Computed values

HISS gives an InGa3N3As(0 1 0) slab in Cm (7.0 Å thick film) a calculated smallest direct gap of 1.975 eV.

HSE12 gives a Pb2CdS3(0 0 1) slab in Cmcm (8.7 Å thick film) a calculated smallest direct gap of 2.034 eV.

HISS predicts that a RbTlS(1 1 0) slab in C2/m (16.8 Å thick film) has a calculated smallest direct gap of 2.091 eV.

HISS predicts that an atomically thin sheet of ZrS2I2 in P-1 (3 ML) has a calculated smallest direct gap of 2.576 eV.

HISS predicts that a Sr2OPo(0 0 1) slab in P4/nmm (9.5 Å thick film) has a calculated smallest direct gap of 3.146 eV.

HISS predicts that ordered PbS0.5Te0.5 in C2/m has a calculated smallest direct gap of 1.185 eV.

HSE06 hybrid DFT gives a (100)-oriented slab of Rb2AuCuTe2 (with a thickness of about 8 Å, orientation given in the ordered crystal's own axes) a calculated smallest direct gap of 2.182 eV.

r2SCAN+D3(BJ)-ATM predicts that Ga2NP in Pmc21 has a calculated smallest direct gap of 0.616 eV.